With SCAN, we obtain for LaHf2TaO8 (I-4) (remark: doubtful) an orientationally averaged effective hole mass (harmonic average) of 2.201 m_e.

Calculations on YScGaN3 (Imm2) with DFT (PBE) yield an orientationally averaged effective hole mass (harmonic average) of 0.549 m_e.

Calculations on Pb2ZrTiO6 (I4mm) (+2% biaxial strain in the (001) plane) with SCAN yield an orientationally averaged effective hole mass (harmonic average) of 0.555 m_e.

With GLLB-SC, we obtain for KCsClI (P4/mmm) (at 0.5 GPa) (remark: doubtful) an orientationally averaged effective hole mass (harmonic average) of 1.004 m_e.

With DFT (PBE), we obtain for CsKSnCl6 (F-43m) (-1.6% uniaxial strain along [001]) (remark: doubtful) an orientationally averaged effective hole mass (harmonic average) of 1.872 m_e.

With DFT-LDA, we obtain for GaAlAs2 (Cm) an orientationally averaged effective hole mass (harmonic average) of 0.161 m_e.

With GLLB-SC, we obtain for Na4SnO3 (Cc, No. 9) ((100) in-plane biaxial strain of -0.8%) an orientationally averaged effective hole mass (harmonic average) of 2.114 m_e.

Calculations on InGaAl2O6 (R3, No. 146) ((0001) in-plane biaxial strain of -1.2%) with DFT-LDA (remark: doubtful) yield an orientationally averaged effective hole mass (harmonic average) of 1.611 m_e.